TiN in Fm-3m, interstitial Cd; optB86b-vdW on r2SCAN geometries (remark: not checked against measurements; it pushes an atom of Ti off its site); solution energy (against bulk Cd): 14.05 eV
polar orthorhombic (Pca21) HfO2 with La on 6.25% of the cation sites and compensating vacancies on 1.56% of the O sites, clamped to the polar phase's (001) plane at +2% biaxial strain, in its own lowest orientation, one quasi-random Hf30La2O63 cell; r2SCAN+rVV10; effective coordination number of La: 6.5; mean bond length of La: 2.400 Å; effective coordination number of Hf: 6.5; mean bond length of Hf: 2.135 Å; effective coordination number of O: 3.3; mean bond length of O: 2.140 Å
a-InZnO (In:Zn = 1:5), O atom (bonded to 4 Zn; 3.19 Å from the defect) at interstitial H (charge -1; as a hydroxyl; nearest metals Zn at 2.4 Å, Zn at 2.6 Å, Zn at 2.7 Å, Zn at 2.9 Å and Zn at 3.0 Å); LAK on r2SCAN geometries (remark: such values missed their lab check; a learned potential made the glass; it may ionize in a larger cell; metals trap two of the electrons, and in HSE06 such forms are almost never as stable as charge +1); quadrupole coupling C_Q of ¹⁷O: 1.70 MHz
hydroxylated (101) face of α-cristobalite SiO₂ with 4.9 OH nm⁻² present as single silanols, band of the Si-O stretch of OH bonded to Si (mixed with the bend of OH bonded to Si; motion of the slab's own bonds; the higher in wavenumber of 2 such; 2 modes per cell) at the reacting site before the step O-SiMe3* + AlMe2(OiPr) → O-AlMe(OiPr)* + SiMe4 (earlier: SiMe3(NMe2) binds at O-H and loses NMe2 as HNMe2), 1.6 nm² cell; rev-vdW-DF2 (remark: such values missed their lab check in r2SCAN+rVV10); harmonic wavenumber (intensity-weighted mean): 947 cm-1